First-principles data

MgZnO2 (Pmc21), Ru on Zn's site, an ordered alloy
functional: DD-RSH-CAM
shortest Ru–O bond length, q = 0: 2.11 Å
Δr(Ru) from the lattice site, q = 0: 0.11 Å

ZnTe (F-43m), Na on Zn's site at the Zn core of the 30° Shockley partial, Burgers vector 1/6⟨112⟩, line along ⟨110⟩, glide plane (111), core structure: glide set, unreconstructed, one defect per 17.3 Å of line
functional: HSE06 on r²SCAN geometries
remark: the same calculation in r2SCAN missed its lab check in Si; includes the potential of a charged line, which depends on the cell
segregation energy to the dislocation with E_F at VBM + 0.5 eV, sign chosen so that positive means attraction: 0.95 eV
segregation energy to the dislocation with E_F at VBM + 1.39 eV, sign chosen so that positive means attraction: 0.95 eV

gas-phase ion-pair formation e⁻ + TeMe(OSiMe3) → Te(OSiMe3)⁻ + CH3⁺ + e⁻
functional: CCSD(T)//ωB97X-D3(BJ)
remark: not checked against measurements
thermochemical onset at 0 K: 9.99 eV

cubic W (Im-3m), interstitial Cl at the 1/2⟨111⟩ edge dislocation, b = 1/2⟨111⟩, line direction ⟨112⟩, slip plane (110), defect spacing of 7.7 Å along the line
functional: PBEsol
lowest-energy site to core center distance: 1.5 Å

Si(001)-(2×1) surface terminated with hydrogen except at the reaction site, band of the Ge-Si stretch of SiH3 bonded to Ge (one mode per cell) at the reacting site after the step SiH3Cl(g) → SiH3* + Cl* (at neighbouring atoms of two dimers in one row (bare Ge and bare Ge)), 2.4 nm² supercell
functional: r²SCAN+rVV10
remark: the product may have lower forms
band position (harmonic approximation): 351 cm-1
harmonic vibrational frequency upon H-to-D isotopic substitution: 340 cm-1

amorphous In-Ga-O with In:Ga = 3:1, O atom (bonded to 3 In and 1 Ga; 3.05 Å from the defect) at interstitial H (charge +1; as a hydroxyl; nearest metals In at 2.5 Å, In at 2.7 Å, In at 2.9 Å, In at 3.0 Å and In at 3.1 Å)
functional: LAK on r²SCAN geometries
remark: such values missed their lab check; a learned potential made the glass
C_Q (e²qQ/h) of ¹⁷O: 2.62 MHz

GaP (F-43m) with Si on 6.25% of the P sites (1.5×10²¹ cm⁻³), periodic array of neutral dopants, at the undoped r2SCAN lattice, no spin-orbit coupling
functional: TASK on r²SCAN geometries
remark: not checked against measurements
L-valley offset from the conduction band edge in the undoped material: 0.239 eV
L-valley energy shift with respect to the CB edge due to doping: 0.005 eV
energy of the Γ valley above the CBM (undoped): 0.808 eV
conduction valley shift (E_Γ − E_c)_doped − (E_Γ − E_c)_undoped: 0.082 eV

intermediate of the gas-phase silylation Rh(acac)(cod) + SiH2Cl2 → Rh(SiHCl2)(cod) + Hacac, singlet, whose only reacting bonds are the old Rh-O and the new Rh-Si; Hacac: acetylacetone (enol), acac: acetylacetonate, cod: 1,5-cyclooctadiene
functional: ωB97M-V//ωB97X-D3(BJ)
remark: not checked against measurements
enthalpy at 298 K with respect to the infinitely separated reactants: -25.4 kJ/mol

gas-phase ligand exchange between Mo(CH2CHCH2)4 and SiH3N(CH3)2 to give Mo(CH2CHCH2)3(N(CH3)2) and SiH3CH2CHCH2
functional: ωB97X-D3(BJ)
distance between the Mo and C atoms of the reacting bond in the first reactant: 2.29 Å
Mo-C Mayer BO (reacting bond, reactant 1): 1.93
Mo Hirshfeld charge (first reactant): 0.48 e
separation between the Si and N atoms of the second reactant's reacting bond: 1.72 Å
Mayer bond order in reactant 2 of the Si–N bond involved in the reaction: 1.11
silicon partial charge in reactant 2 (Hirshfeld scheme): 0.34 e

MoBr4 + SiH2I2 → MoBr3I + SiH2BrI (gas-phase ligand exchange)
functional: r²SCAN-D4//ωB97X-D3(BJ)
remark: not checked against measurements
heat of reaction ΔH at 298 K: -9.9 kJ/mol

amorphous form of Ga2O3, Ga atom (neighbours O at 1.93, 1.94, 1.95 and 2.09 Å; nearest metal Ga at 2.97 Å; 1.82 Å from the defect) with the most spin in its sphere at an O vacancy holding one H (charge 0; as H on metal; the missing O was bonded to 3 Ga; nearest metals Ga at 1.6 Å, Ga at 1.8 Å, Ga at 2.3 Å, Ga at 3.3 Å and Ga at 3.7 Å)
functional: r2SCAN
remark: a learned potential made the glass; this form is never the stable one in HSE06
l = 0 component of the spin population in the atom's PAW augmentation sphere: 0.147 electrons
p contribution to the atom's net spin in its projector augmented-wave (PAW) sphere: 0.094 electrons
local d spin magnetization in the PAW sphere: 0.008 electrons

[Nb(O2)3(H2O)2]- in aqueous media, roughly dodecahedral, singlet, ligand bound by 6 O; ligand, in any protonation state: peroxide
functional: ωB97M-V/SMD//B3LYP-D4 with 12 explicit outer waters
combined IAO charge of all outer-sphere H2O molecules: -0.15 e